Computed values

## SbGaP2 in P3m1
DFT-PBE results
volume per atom: 26.0 Å³/atom

## W3MoS2Se6 in Pm, +4.5% uniaxial strain along [010]
PBE+D3(BJ) results
volume per atom: 19.7 Å³/atom